Formula & Theory & Remark & log10 of the compensating charge density in e/cm³ \\
\hline
GaAs, doped with 10^18.5 cm⁻³ Be, grown at 600 °C with anion share 0.5 & our DFT code (r2SCAN) & an upper limit & 12 \\
AlSb with 4% GaSb, doped with 10^18.35 cm⁻³ Zn, grown at 450 °C with anion share 0.5 and 10^−3 bar of hydrogen, annealed at 350 °C & VASP (PBEsol) & an upper limit & 12 \\
Cd-doped InSe (10^15.2 cm⁻³) grown at 300 °C with an anion share of 1 & HSE06 defect energies in mass action & an upper limit & 12 \\
Ta-doped WSe$_2$ (10^19.7 cm⁻³) grown at 600 °C with an anion share of 0.3 & VASP (PBEsol with hybrid band edges) & an upper limit & 12 \\